Simulation summary

According to LAK on r2SCAN geometries, beta-Ga$_{2}$O$_{3}$ (C2/m) containing 1.6×10²¹ zirconium atoms per cubic centimeter in place of 4.17% of its gallium atoms (periodic array of neutral dopants, site beside 6 O, at the undoped r2SCAN lattice, site symmetry m, no spin-orbit coupling) (remark: the same calculation in HSE06 missed its lab check) has a calculated ΔE$_{g}$ (undoped host, same electron density, jellium background) of -0.009 eV, a blue shift of the absorption edge of the undoped host at the same electron concentration in jellium of 1.345 eV, an optical mass of the pristine host at the same free-electron density with compensating jellium of 0.482 mₑ and a Drude plasma frequency of the pristine host with the same electron concentration and a uniform compensating background of 2.13 eV. According to GGA-PBEsol, HfO$_{2}$, polar orthorhombic phase (Pca21) ((101) film at -3% biaxial strain, uniform polarization reversal with the polar and spacer layers swapping roles) (remark: the same calculation in r2SCAN+rVV10 missed its lab check; real films switch at far lower fields) has an intrinsic switching field from the maximum slope of the energy path, forward of 10.5 MV/cm and an intrinsic E$_{c}$ from the steepest slope of the path (backward) of 10.5 MV/cm. At the r2SCAN with a full core hole level, an O atom (neighbours In at 2.04 Å (which has 6 O), In at 2.06 Å (5 O), In at 2.07 Å (3 O); 3.63 Å from the defect) at an O vacancy (charge 0; the missing O was bonded to 4 In; nearest metals In at 1.8 Å, In at 2.2 Å, In at 2.3 Å, In at 2.4 Å and Ga at 3.6 Å) in amorphous In-Ga mixed oxide with a molar In-to-Ga ratio of 3:1 (1 eV broadening, energy scale calibrated to ZnO's measured peak) (remark: not checked against measurements; a learned potential made the glass) shows a σ$_{peak}$ (O K-edge absorption, 1st of 4 peaks) of 0.82 Mb, a maximum cross-section σ$_{max}$ of O K-edge absorption peak 2 of 4 of 0.83 Mb, an O K-edge XANES intensity at the top of peak 3 of 4 (as a cross section) of 0.63 Mb and a cross section at the 4th of 4 maxima in the O K-edge XANES of 0.44 Mb. At the r2SCAN+rVV10//rev-vdW-DF2 level, the reaction PhEt* → cyclo[C(CHCH3)CHCHCHCHCH]* + H* on Ru(10-11) (PhEt: ethylbenzene) (remark: not checked against measurements) shows a ΔE of reaction with adsorbates at infinite separation of -0.69 eV.